Q: What does a collision-limit estimate on ωB97M(2)//PBE0-D3(BJ) give for the gas-phase reaction Ti(NMe2)3(O2CH) → Ti(NMe2)3 + O2CH (remark: not checked against measurements)?
A: The upper bound on log10(k∞/s⁻¹) at 200 °C is -36.1, the upper bound on log10(k∞/s⁻¹) at 300 °C is -26.4 and the upper bound on log10(k∞/s⁻¹) at 400 °C is -19.6.

Q: What does transition-state theory on optB88-vdW//r2SCAN+rVV10 give for the reaction C5H9O2* + H2 → tBuCOOH + H* at a full inhibitor layer of pivalic acid (bound by tBuCOOH + NH2* → C5H9O2* + NH3; 3.4 per nm²) on amorphous Si$_{3}$N$_{4}$ with 4.3 NH$_{2}$ and 4.3 NH per 100 Å² of surface (at a gas pressure of 10 Pa, in a 1.16 nm² simulation cell) (remark: r2SCAN+rVV10 missed its lab check on layers' densities and losses; a higher saddle may lie on the way; its edge-sharing tetrahedra may be unusually reactive; one patch of a glass that a learned potential made; the slab has a lower form)?
A: The log10 of the reverse rate constant in s⁻¹ at 250 °C is -4.1 and the log10 of the reactive sticking coefficient at 250 °C is -21.7.

Q: What does HSE06 on r2SCAN geometries give for a Ga atom (neighbours O at 1.83, 1.93 and 1.94 Å; nearest metal Ga at 2.95 Å; 1.74 Å from the defect) with the most spin in its sphere at an O vacancy (charge +1; the missing O was bonded to 3 Ga; nearest metals Ga at 1.7 Å, Ga at 1.9 Å, Ga at 2.6 Å, Ga at 3.4 Å and Zn at 3.4 Å) in amorphous In-Ga-Zn oxide (In:Ga:Zn = 1:2:1) (remark: not checked against measurements; a learned potential made the glass; this method's Ga and In couplings were 30 to 70% too small in two measured radicals; the isotropic part lacks core polarization; this form is never the stable one in HSE06)?
A: The a$_{iso}$ for ⁶⁹Ga is 1199 MHz, the principal hyperfine parameter A$_{ii}$(⁶⁹Ga), smallest by absolute value is 1142 MHz, the gallium-69 principal hyperfine parameter A of intermediate magnitude is 1145 MHz and the largest-magnitude ⁶⁹Ga A-tensor principal component is 1309 MHz.

Q: What does scalar-relativistic r2SCAN give for an isolated pair of neutral Ca and Ni atoms (lowest electronic state found, the interaction energy over the bare nuclei's repulsion) (remark: not checked against measurements)?
A: The screening function at r = 1.8 Å is -0.000287 and the screening function at r = 2 Å is -0.000427.

Q: What does r2SCAN+rVV10 give for the Pt(111)/w-Al$_{0.67}$Sc$_{0.33}$N(0001)/Pt(111) capacitor in short circuit (8 cation planes thick, ordered alloy with zigzag chains of the rarer cation, fcc Pt strained to fit the film, abrupt single-domain model, with Al in place of all the outermost cations at its top interface, polarized away from the top interface, at the interface that the polarization points toward) (remark: not checked against measurements)?
A: The number of contacts per unit area between film Al and electrode Pt atoms is 7.2 per nm², the shortest Al(film)–Pt(electrode) distance is 2.54 Å, the average Al(film)–Pt(electrode) contact distance is 2.54 Å, the number of contacts per unit area between film Sc and electrode Pt atoms is 14.5 per nm², the shortest Sc(film)–Pt(electrode) distance is 2.69 Å and the average Sc(film)–Pt(electrode) contact distance is 3.14 Å.

Task: estimate the ωB97M-V without VV10//ωB97X-D3(BJ) result for gaseous RhOI2 (name: diiodooxorhodium) (remark: not checked against measurements).
Answer: isotropic static electronic polarizability 17.4 Å3

Q: What does r2SCAN+rVV10 give for a Cl atom (in Cl2Hf; bonded to Hf, and to Ti of the surface; one of 2 alike) of the adsorbed product of the step HfCl3* → HfCl2* + Cl* (earlier: HfCl4 dissociates at its bond to Cl) on bare TiN (100) substrate (surface coverage 0.86 nm⁻²) (remark: the product may have lower forms)?
A: The Cl–Hf bond length is 2.40 Å, the bond length between adsorbate Cl and surface Ti is 2.65 Å and the height z (z = 0 at the top heavy atom of the adsorbate-free surface) is 2.6 Å.

Q: What does r2SCAN+rVV10 give for a 6-atom Ag cluster on 4H-SiC(0001), with one H on each top Si atom (unreacted with the surface) (remark: this method missed its lab check; a larger cell may hold a lower, longer shape)?
A: The energy of the heaped or upright form less the flat-lying form is -0.03 eV.

Task: estimate the r2SCAN+rVV10 result for Ta at an interstitial site (Ta$_\text{i}$) in ordered InAs$_{0.25}$P$_{0.75}$ (P-43m) (chemically ordered alloy).
Answer: tantalum Bader net charge at a total defect charge of +5 1.59 e, tantalum Bader net charge at a total defect charge of +4 1.46 e, tantalum Bader net charge at a total defect charge of +3 1.32 e and tantalum Bader net charge at a total defect charge of +2 1.24 e

Q: What does r2SCAN give for Cl at an interstitial site (Cl$_\text{i}$) in Ru (P6$_{3}$/mmc) (remark: not checked against measurements)?
A: The site energy of Cl relative to its most favourable site, E$_{f}$ − E$_{f}$,min is 2.97 eV.

Task: estimate the LAK on r2SCAN geometries result for H-doped In$_{2}$O$_{3}$ (Ia-3, 9.5×10²⁰ cm⁻³, 2.08% of O sites substituted) (neutral dopants arranged periodically, fixed undoped r2SCAN cell, without spin-orbit interaction) (remark: the same calculation in HSE06 missed its lab check).
Answer: Fermi level relative to the valence band maximum 3.131 eV, blue shift of the absorption edge 1.229 eV, electron optical effective mass 0.440 m_0 and ħω_p 1.73 eV

Q: What does DD-PBE0 give for one F atom replacing one O atom in amorphous In-Ga-Zn oxide (In:Ga:Zn atomic ratio 2:1:2) (at an O site with original Zn–O bonds of 1.93 and 1.93 Å and In–O bonds of 2.16 and 2.22 Å, E$_{F}$ at the CBM, referenced to ½F$_{2}$ and ½O$_{2}$) (remark: a learned potential made the glass; not checked against measurements; one site in one model; includes a lasting rearrangement of the glass)?
A: The formation energy in charge state -1 is 0.79 eV.

Q: What does a mean-field microkinetic model on rev-vdW-DF2 (worse than guessing on published processes) give for thermal ALD of Mo on Mo(110) from Mo(C6H6)2, then O2, then CH3OH (doses: 10 Pa for 2 s then 100 Pa for 10 s then 100 Pa for 10 s, with 5 s purges) (remark: this model missed its lab check; the model has no sink for the precursor's carbon, so any that stays limits growth; saturation is unsure, as dense layers rebuild the surface; unlimited, CVD-like growth from an endless supply of gas, with solid C favoured)?
A: The net growth per cycle (GPC) of Mo at 200 °C is 590 atoms/nm² and the net growth per cycle (GPC) of Mo at 300 °C is 40 atoms/nm².

Task: estimate the r2SCAN + a Boltzmann size-effect model result for NiAs-type IrSn (P6$_{3}$/mmc) (single-crystalline, (10-10) top surface, in-plane current with I ⟂ [-12-10], specularity parameter p = 0 at all surfaces) (remark: not checked against measurements; its bulk resistivity comes from a calculation that missed its lab check).
Answer: thin-film resistivity at 295 K and 5 nm thickness 34.3 μΩ·cm, thin-film resistivity at 295 K and 10 nm thickness 25.7 μΩ·cm and thin-film resistivity at 295 K and 20 nm thickness 20.7 μΩ·cm

Q: What does harmonic transition-state theory on optB88-vdW//rev-vdW-DF2 give for Si$_{2}$H$_{6}$* → 2 SiH$_{3}$* on Cu(111) (remark: the same calculation in rev-vdW-DF2 missed its lab check on barriers; it probably has a faster way to split)?
A: The log10(k$_{rev}$/s⁻¹) at 300 °C, per site at unit coverages is 9.6 and the log₁₀ of the surface reaction probability per collision from the gas phase at 300 °C is 0.0.

Task: estimate the r2SCAN result for Ag on Ta's site in Ta (Im-3m) (remark: the same calculation in PBEsol missed its lab check).
Answer: defect relaxation volume -1.2 Å3, dE_f/dε for biaxial strain in the (110) plane, tension positive 14 meV/% and strain derivative of the defect formation energy under uniaxial tension along [100] 4 meV/%

Q: What does optB88-vdW//rev-vdW-DF2 give for the reaction SiH2SiH2* → 2 SiH2* on Mo/Si-terminated tetragonal MoSi2(110) (remark: not checked against measurements)?
A: The ΔE of reaction with adsorbates at infinite separation is -0.25 eV.

Q: What does r2SCAN+rVV10//rev-vdW-DF2 give for ZrBr$_{3}$ (P6$_{3}$/mcm) (remark: not checked against measurements; has imaginary modes; open d shells are described poorly without a U)?
A: The enthalpy of formation at 298 K from solid Zr and Br$_{2}$ gas at 1 bar (harmonic approximation) is -1.803 eV atom⁻¹.

Q: What does PBE0-D3(BJ)//ωB97X-D3(BJ) give for the gas-phase dissociative electron attachment e⁻ + RhCp(CO)(PH3) → RhCp(PH3)⁻ + CO (remark: not checked against measurements)?
A: The thermochemical onset at 0 K is 1.61 eV.

Task: estimate the rev-vdW-DF2//r2SCAN+rVV10 result for an inhibitor layer of pyridine (bound by pyridine → pyridine*) on amorphous Al$_{2}$O$_{3}$ with 7.2 OH/nm² (1.11 nm² supercell) (remark: r2SCAN+rVV10 missed its lab check on layers' densities and losses; one more molecule would fit; one patch of a glass that a learned potential made; the slab has a lower form).
Answer: ΔE$_{rxn}$ per added molecule, 0 → 0.9 nm⁻² -1.35 eV and ΔE$_{rxn}$ per added molecule, 0.9 → 1.8 nm⁻² -0.73 eV

Q: What does r2SCAN+rVV10 give for Si(OEt)4 adsorbed on bare cubic TaN(100), distorted (coverage 0.65 per nm², intact) (remark: the thin slab distorts; the surface is metastable, as it has a lower form)?
A: The length of the shortest adsorbate-to-surface O-Ta bond is 2.20 Å, the length of the shortest adsorbate-to-surface Si-N bond is 1.74 Å, the maximum change in Si–O bond length upon adsorption is 0.228 Å and the maximum change in C–O bond length upon adsorption is 0.016 Å.

Task: estimate the r2SCAN with HSE06 band edges result for Cr at an interstitial site (Cr$_\text{i}$) in baddeleyite-type HfO$_{2}$ (remark: a lower state may be missing; an unsure finite-size correction; such peaks were too low in GaN).
Answer: emission peak energy for radiative electron capture in charge state +3 2.12 eV

Task: estimate the DLPNO-CCSD(T)/CBS//B3LYP-D4 plus ωB97M-V/SMD solvation with no outer waters result for the binding of the C$_{3}$H$_{3}$N$_{2}$⁻ anion to [Pb(H$_{2}$O)$_{6}$]²⁺ yielding [Pb(C$_{3}$H$_{4}$N$_{2}$)(OH)(H$_{2}$O)$_{2}$]⁺ + 3 H$_{2}$O in water (ligand, in any protonation state: imidazole) (remark: the same calculation in ωB97M-V/SMD missed its lab check; the method's mean absolute error on like measurements is 9.5 log units).
Answer: log10 of the association constant at 25 °C 15.6

Task: estimate the HSE06 result for an N vacancy near the interface of Si$_{3}$N$_{4}$ on the polar faces of GaN (depth 3.9 Å in GaN, interface 1 = Ga-polar (0001) GaN meeting Si$_{3}$N$_{4}$, 4 Ga nearest neighbours) (remark: one site in one model).
Answer: net spin moment of the cell at charge +2 1 μ_B, minimum Ga–Ga distance across the vacancy (q = +2) 3.43 Å and Hirshfeld spin moment of the Ga atom carrying the most spin, charge state +2 0.16 μ_B